Simulation summary

crystal & system & method & remark & result \\
\hline
bare monoclinic HfO2(001) & S atom (in SH; bonded to H, and to Hf of the surface; accepting an H bond from O) of reacted H2S (split into SH (on Hf) and H (on O)), coverage 0.95 per nm² & PBEsol ΔSCF on r2SCAN+rVV10 geometries & its lab check passed, but had no case like this; the surface is metastable, as it has a lower form; other products may be lower & core-level S 2p3/2 binding energy (from the vacuum level of the adsorbate-free surface, calibrated to one measured line) 167.76 eV \\
bare Si(100), with buckled dimers (p(2×2)) & S atom (bonded to 4 F, and to 2 Si of the surface) of intact adsorbed SF4, coverage 0.85 per nm² & HSE06 ΔSCF on r2SCAN+rVV10 geometries & its lab check passed, but had no case like this; at best metastable, as a reacted form is lower; less sure, as electrons probably drifted into a level that the hole pulls down & core-level S 2p3/2 binding energy (from the vacuum level of the adsorbate-free surface, calibrated to one measured line) 172.47 eV \\
Ru(0001)-p(2×2)-O (θ = 1/4, hcp sites) & S atom (in F3S; bonded to 3 F, and to Ru of the surface) of reacted SF4 (split into F3S (on Ru) and F (on Ru)), θ = 0.99 nm⁻² & r2SCAN ΔSCF on r2SCAN+rVV10 geometries & its lab check passed, but had no case like this; other products may be lower & core-level S 2p3/2 binding energy (from the Fermi level, calibrated to one measured line) 167.16 eV \\
bare CoSi2(111), ending in a Si-Co-Si trilayer & S atom (bonded to 2 H, and to Co of the surface) of intact adsorbed H2S, coverage 0.91 per nm² & PBEsol ΔSCF on r2SCAN+rVV10 geometries & its lab check passed, but had no case like this; at best metastable, as a reacted form is lower & core-level S 2p3/2 binding energy (from the Fermi level, calibrated to one measured line) 163.85 eV \\
clean Mo(110) & S atom (bonded to 4 Mo of the surface) of reacted COS (split into CO (on Mo) and S (on Mo)), θ = 0.89 nm⁻² & RPBE ΔSCF on r2SCAN+rVV10 geometries & its lab check passed, but had no case like this; other products may be lower & core-level S 2p3/2 binding energy (from the Fermi level, calibrated to one measured line) 161.70 eV \\
clean Ir(111) & S atom (bonded to H and C, and to Ir of the surface) of intact adsorbed BuSH, θ = 0.98 nm⁻² & RPBE ΔSCF on r2SCAN+rVV10 geometries & its lab check passed, but had no case like this & core-level S 2p3/2 binding energy (from the Fermi level, calibrated to one measured line) 163.60 eV \\
OH-terminated amorphous Al$_{2}$O$_{3}$ (7.2 OH nm⁻²) & S atom (bonded to H and C, and to Al of the surface) of intact adsorbed EtSH, θ = 0.90 nm⁻² & PBEsol ΔSCF on r2SCAN+rVV10 geometries & its lab check passed, but had no case like this; one small patch, and a learned potential made the glass; the surface is metastable, as it has a lower form & core-level S 2p3/2 binding energy (from the vacuum level of the adsorbate-free surface, calibrated to one measured line) 169.36 eV \\
hydroxylated wz-ZnO(0001) (5.6 μ-OH nm⁻²) & S atom (in CH3O3S; bonded to 3 O and C) of the adsorbed product of the step OH* + MeSO3H → O3SMe* + H2O, θ = 0.92 nm⁻² & HSE06 ΔSCF on r2SCAN+rVV10 geometries & its lab check passed, but had no case like this; the slab has an unscreened polarization field; the slab's own field lowers the top's lines by roughly 0.2 eV against the substrate's; the product may have lower forms & core-level S 2p3/2 binding energy (from the vacuum level of the adsorbate-free surface, calibrated to one measured line) 172.73 eV \\
amorphous SiO2 with 4.1 OH per nm² & S atom (in a molecule with no bond to the surface; bonded to H and C; accepting an H bond from O) of intact adsorbed EtSH, coverage 0.69 per nm² & HSE06 ΔSCF on r2SCAN+rVV10 geometries & its lab check passed, but had no case like this; one small patch, and a learned potential made the glass; the surface is metastable, as it has a lower form & core-level S 2p3/2 binding energy (from the vacuum level of the adsorbate-free surface, calibrated to one measured line) 169.11 eV \\
clean W(110) & S atom (in C6H5S; bonded to C, and to 3 W of the surface) of reacted PhSH (split into C6H5S (on W) and H (on W)), θ = 0.88 nm⁻² & r2SCAN ΔSCF on r2SCAN+rVV10 geometries & its lab check passed, but had no case like this; other products may be lower & core-level S 2p3/2 binding energy (from the Fermi level, calibrated to one measured line) 163.03 eV \\